DFT results

- gallium antimonide [F-43m, No. 216], K$_{\mathrm{i}}$ migration, zinc-blende, 1+ charge state: r²SCAN migration barrier in all three dimensions 1.47 eV
- zinc selenide, Cu$_{\mathrm{i}}$ migration, zinc-blende, 1+ charge state: RPA+ on HSE06's orbitals (remark: this method missed its lab check) migration energy for three-dimensional diffusion 0.33 eV
- boron nitride, diffusion of N-site O via N vacancies, hexagonal, 2+ charge state: CCSD(T) embedded in RPA+ (remark: The guest and the vacancy have formal charges of one sign, so they may repel, and be kept together only by the definition; At the highest saddle the closed shell isn't the lowest electronic state; The region's orbitals weren't clearly set apart from the rest in both structures, so the two regions may not be alike; The program warned of embedding_orbital_count_uncertain; this method missed its lab check) diffusion barrier in the (0 0 1) plane 6.00 eV
- silicon carbide [P6$_{3}$mc, No. 186], Br$_{\mathrm{i}}$ migration, 4H, 1- charge state: r²SCAN migration energy in the (0 0 1) plane 0.98 eV, upper-bound migration barrier for 3D percolation 1.80 eV
- PdP2 [C2/c], P migration by the vacancy mechanism, path: the easiest: r²SCAN on a learned potential's paths migration energy barrier 0.93 eV
- Si2N2O, Al migration by the interstitial mechanism, orthorhombic, charge +1: HSE06 (remark: this method missed its lab check) migration barrier along [0 0 1] 0.56 eV
- Sc2O3, H migration by the interstitial mechanism, bixbyite, charge +1: HSE06 (remark: this method missed its lab check) migration energy for three-dimensional diffusion 0.94 eV
- gallium phosphide [F-43m, No. 216], F$_{\mathrm{i}}$ migration, zinc-blende, 1- charge state: r²SCAN migration barrier in all three dimensions 1.11 eV